When rhombohedral La₂MgAl₃ (R-3m) is calculated with r²SCAN+rVV10, the magnetic moment per atom is 0.00 μB/atom.
We ran r2SCAN on orthorhombic MgInCrS₄ (Imma) and found that its magnetic moment per atom is 0.00 μB/atom.
When SrNiO3 (P6322) is calculated with r²SCAN+U, the magnetic moment per atom is 0.00 μB/atom.
When orthorhombic TaRhGa (Pnma) is calculated with r2SCAN, the magnetic moment per atom is 0.00 μB/atom.
We ran r2SCAN on orthorhombic SrMg₂O₃ (Immm) and found that its magnetic moment per atom is 0.00 μB/atom.
When hexagonal Li₂Fe₃SbO₈ (P6₃mc) is calculated with r²SCAN+U, the magnetic moment per atom is 0.00 μB/atom.
We ran r²SCAN+rVV10 on triclinic Ag₁₆PdIn₁₅Te₂₄Se₈ (P1) and found that its magnetic moment per atom is 0.00 μB/atom.
We ran r²SCAN0 on YHf7O16 (Fm-3m) and found that its magnetic moment per atom is 0.00 μB/atom.